DFT results

r²SCAN with HSE06 band edges predicts that a Be atom occupying a Cu lattice site (Be_Cu) in cuprite Cu2O (remark: spin-orbit coupling matters here, and is left out; the carriers probably lie mostly on the host's atoms; this method missed its lab check) has a (+1/−1) CTL above the VBM of 1.71 eV and a (+1/−1) CTL below the CBM of 0.32 eV. dielectric-dependent range-separated hybrid r²SCAN predicts that Sn-for-S substitution in a freestanding 1T-phase SnS2 monolayer (remark: the same atoms are lower as another defect; such values missed their lab check) has a (+2/+1) CTL above the VBM of 1.28 eV, a (+2/+1) CTL below the CBM of 2.30 eV, a charge-state transition energy E(+2/+1) on the absolute vacuum scale of -6.74 eV, a (+1/0) CTL above the VBM of 1.90 eV, a (+1/0) CTL below the CBM of 1.69 eV and a charge-state transition energy E(+1/0) on the absolute vacuum scale of -6.13 eV. r²SCAN+rVV10 predicts that S-substitutional P in freestanding ML 2H-WS2 (remark: such values missed their lab check) has a (0/−1) CTL above the VBM of 0.56 eV, a (0/−1) CTL below the CBM of 1.41 eV and a charge-state transition energy E(0/-1) on the absolute vacuum scale of -5.39 eV. G0W0@r²SCAN + r²SCAN relaxation energies predicts that an Ag atom occupying an In lattice site (Ag_In) in bixbyite In2O3 (at the 24d position, 6 × O at ⟨d⟩ = 2.19 Å) (remark: less sure for a partly filled d or f shell; the carriers may be the host's own; a charge may not be stable; the host's gap may be too narrow; a doubtful quasiparticle; not converged with the cell's size; not checked against measurements) has a (+2/+1) CTL above the VBM of 0.26 eV. HSE06 predicts that a Cr atom occupying a Mg lattice site (Cr_Mg) in MgO (lowest formation energy configuration for each q) (remark: not checked against measurements) has a (+2/+1) CTL above the VBM of 0.58 eV, a pressure coefficient of the (+2/+1) charge transition level with respect to the valence band edge of -11 meV/GPa and a pressure dependence of the (+2/+1) level depth below EC, d(EC − ET)/dP of 75 meV/GPa. HSE06 gives the Fe interstitial (Fe_i) in Si (spin-polarized, total moment 3 μB at charge state +1 and 2 μB at charge state 0) (remark: this level is far from its measurements) a (+1/0) CTL above the VBM of 0.75 eV and a (+1/0) CTL below the CBM of 0.40 eV. Experimentally, Si (Fd-3m) has a defect level above the valence band of 0.4 eV (single crystal, for Fe, interstitial, donor) and a defect level below the conduction band of 0.8 eV (for Fe, donor (+/0), interstitial). DD-RSH-CAM gives a La atom occupying a Mo lattice site (La_Mo) in 2H-MoSe2 (remark: the carriers may be the host's own; less sure for a partly filled d or f shell; this method missed its lab check) a (−1/−2) CTL above the VBM of 0.77 eV and a (−1/−2) CTL below the CBM of 0.62 eV. HSE06 gives a complex of the H interstitial and a Li atom occupying a Zn lattice site (H_i–Li_Zn) in InGaZnO4 (P2/m) (ordered cation sublattice, most stable configuration taken separately for each charge state) (remark: not checked against measurements) a (+1/0) CTL above the VBM of 0.19 eV, a pressure coefficient of the (+1/0) charge transition level with respect to the valence band edge of -21 meV/GPa and a pressure dependence of the (+1/0) level depth below EC, d(EC − ET)/dP of 44 meV/GPa. r²SCAN predicts that a Si monovacancy (V_Si) in sinoite (Si2N2O) (net spin moment: 0 μB for charge 0, 1 μB for charge -1, metastable defect configuration for charge 0) (remark: a lower electronic state was found; one charge is never the lowest (negative U); this method missed its lab check) has a (0/−1) CTL above the VBM of 0.51 eV and a (0/−1) CTL below the CBM of 5.12 eV. DD-PBE0 on r²SCAN geometries predicts that interstitial Co in amorphous GeSe2 (mean over the most stable site of each cell) (remark: not checked against measurements; a learned potential made the glass; the guest binds to a flaw of the glass in some cells; charge or spin leaves the guest in some cells) has a (0/−1) CTL above the VBM of 1.53 eV. rev-vdW-DF2 gives an adatom of H on free-standing monolayer WSe2 (2H) under 4% biaxial tension (remark: depends on the cell's size; the same atoms are lower as another defect; such values missed their lab check) a (+1/0) CTL above the VBM of 0.60 eV, a (+1/0) CTL below the CBM of 0.49 eV, a charge-state transition energy E(+1/0) on the absolute vacuum scale of -4.82 eV, a (0/−1) CTL above the VBM of 1.26 eV, a (0/−1) CTL below the CBM of -0.17 eV and a charge-state transition energy E(0/-1) on the absolute vacuum scale of -4.16 eV. DD-r²SCAN predicts that a complex of substitutional N and substitutional N (N_C–N_C) in diamond (C) (lowest formation energy configuration for each q) has a (+1/0) CTL above the VBM of 1.42 eV, a pressure coefficient of the (+1/0) charge transition level with respect to the valence band edge of 3 meV/GPa and a pressure dependence of the (+1/0) level depth below EC, d(EC − ET)/dP of 3 meV/GPa. DD-RSH-CAM predicts that Sc on Si's site in α-Si3N4 (P31c) (on the 6c site with 4 N neighbours at a mean 1.74 Å) (remark: less sure for a partly filled d or f shell; this method missed its lab check) has a (+1/−1) CTL above the VBM of 1.49 eV and a (+1/−1) CTL below the CBM of 5.76 eV. HSE06 on r²SCAN geometries predicts that interstitial Al in amorphous HfO2 (mean over the most stable site of each cell) (remark: not checked against measurements; a learned potential made the glass; charge or spin leaves the guest in some cells; a charge between them is left out, as it didn't stay on the guest) has a (+3/+1) CTL above the VBM of 4.16 eV. DD-r²SCAN gives a complex of the H interstitial and a Zr atom occupying an Al lattice site (H_i–Zr_Al) in AlN (lowest formation energy configuration for each q) (remark: not checked against measurements) a (0/−1) CTL above the VBM of 5.67 eV, a pressure coefficient of the (0/-1) charge transition level with respect to the valence band edge of 12 meV/GPa and a pressure dependence of the (0/-1) level depth below EC, d(EC − ET)/dP of 32 meV/GPa. r²SCAN with HSE06 band edges predicts that the Cr interstitial (Cr_i) in monoclinic HfO2 (remark: a lower state may be missing; less sure for a partly filled d or f shell; a charge may not be stable; an unsure finite-size correction; the carriers may be the host's own; the host's gap may be too narrow) has a (+5/+4) CTL above the VBM of 0.17 eV and a (+5/+4) CTL below the CBM of 5.52 eV.